{"compound": "Ti₄InBiN₂", "space_group": "P6̄m2", "system": "point defect Bi_Ti[0] (site 2 of 2), 32-atom cell", "method": "GGA-PBEsol", "density of states within about 0.4 eV of the Fermi level [states/eV per atom]": 0.614}
{"compound": "CoCrAs₂", "space_group": "Pmn2₁", "method": "GGA-PBEsol", "volume [Å³/atom]": 14}
{"compound": "BaCdAsF", "space_group": "P4/nmm", "system": "(100) surface, 10.9 Å film", "method": "HSE06 hybrid DFT", "ionization potential [eV]": 4.0}
{"compound": "Cd3Se2Te", "space_group": "Fdd2", "system": "neutral Cd vacancy (site 3 of 3), 24-atom cell", "method": "DFT-LDA", "remark": "doubtful", "net spin moment of the cell [μB]": 0.324, "largest spin moment on one atom [μB]": 0.113}
{"compound": "Y₃Zn", "space_group": "P4/mmm", "system": "point defect Cu_Zn, 1 in 8", "method": "r²SCAN+SOC", "density of states within about 0.4 eV of the Fermi level [states/eV per atom]": 1.214}
{"compound": "Ca₂ZnTeO₆", "space_group": "R3", "system": "point defect Sb_Ca (site 1 of 2), 1 in 6", "method": "MS1", "remark": "doubtful: it includes the strain energy of another functional's geometry", "substitution energy [eV]": 6.0}
{"compound": "Ti₄MoNi", "space_group": "P4/mmm", "method": "HSEsol", "density of states within about 0.4 eV of the Fermi level [states/eV per atom]": 0.984}
{"compound": "Ca2Rh4Sn3Sb", "space_group": "P-4m2", "system": "neutral Sn vacancy (4-fold site), 30-atom cell, from the pure elements", "method": "PET-OMat-S (machine-learned potential)", "formation energy [eV]": 1.5}
{"compound": "Ba₂Ru₇O₁₈", "space_group": "P1̄", "method": "GGA-PBEsol", "remark": "doubtful", "formation energy [eV/atom]": -1.4}
{"compound": "Ta₂Fe₃Co", "space_group": "P6₃/mmc", "method": "MACE-MPA-0 (machine-learned potential)", "volume [Å³/atom]": 13}
{"compound": "SrLaAs₂O₈", "space_group": "I4̄", "system": "point defect Sn_As (site 1 of 2), 1 in 4", "method": "HSE06 hybrid DFT", "remark": "doubtful: it includes the strain energy of another functional's geometry", "substitution energy [eV]": 3.4}
{"compound": "LaSc₅Al₄", "space_group": "P4/mmm", "method": "GGA-PBEsol", "elastic constant C33 [GPa]": 80.49, "elastic constant C44 [GPa]": 68.79, "Poisson's ratio (Hill average)": 0.239, "longitudinal speed of sound in a polycrystal [km/s]": 5.598, "transverse speed of sound in a polycrystal [km/s]": 3.278, "elastic Debye temperature [K]": 394.1}
{"compound": "In₅Ga₂P₇", "space_group": "R3m", "method": "HSE06 hybrid DFT", "calculated widest gap near the Fermi level [eV]": 1.414, "calculated gap between filled and empty levels [eV]": 1.414}
{"compound": "SnO", "space_group": "Pca2₁", "system": "atomically thin sheet, 1 layer", "experiment": "SnO (P4/nmm): ionisation energy = 4.65 eV (film, p-type, measured in air, photoelectron spectroscopy in air)", "method": "vdW-DF", "ionization potential [eV]": 5.2}
{"compound": "AlN", "space_group": "R3m", "system": "P substituting for N (site 2 of 5), 1 in 35", "method": "HSE06 hybrid DFT", "lattice constant a [Å]": 3.113, "lattice constant c [Å]": 37.88, "mean distance from the doped site to its 4 nearest neighbours [Å]": 2.196, "change in volume per atom [%]": 1.978}
{"compound": "ZrCoSi", "space_group": "Pnma", "system": "(001) slab, 10.6 Å film", "method": "HSE06 hybrid DFT", "remark": "doubtful: it includes the strain energy of another functional's geometry", "surface energy [J/m2]": 2.8}
{"compound": "Sr₂AlNbO₆", "space_group": "Fm3̄m", "system": "point defect As_Nb, 1 in 4", "method": "HSE06 hybrid DFT", "calculated widest gap near the Fermi level [eV]": 4.510, "calculated gap between filled and empty levels [eV]": 4.510}
{"compound": "Sc₂InSe", "space_group": "R3̄m", "method": "r2SCAN meta-GGA", "lattice constant a [Å]": 3.686, "lattice constant c [Å]": 22.85}
{"compound": "SrAgTeF", "space_group": "P4/nmm", "system": "(100) slab, 4.3 Å film", "method": "HISS", "calculated smallest direct gap [eV]": 1.818}
{"compound": "MnCo₅Ni₄", "space_group": "Pmmm", "method": "SevenNet-0 (machine-learned potential)", "bulk modulus [GPa]": 122}
{"compound": "Sn₄GeSSe₉", "space_group": "Cm", "system": "atomically thin sheet, 1 layer", "method": "PET-MAD-S 1.6+D3(BJ) (machine-learned potential)", "cleavage energy [J/m2]": 0.3}
{"compound": "LaYNi₂Ge₄", "space_group": "Amm2", "method": "r²SCAN+rVV10", "remark": "doubtful: it includes the strain energy of another functional's geometry", "formation energy [eV/atom]": -0.8}
{"compound": "Ag₄CuZn₅", "space_group": "P4/mmm", "system": "(110) slab, 4.2 Å film", "method": "GGA-PBEsol", "surface energy [J/m2]": 1.1}
{"compound": "Nb₅In", "space_group": "P4/mmm", "system": "(110) slab, 9.6 Å film", "method": "GGA-PBEsol", "surface energy [J/m2]": 2.1}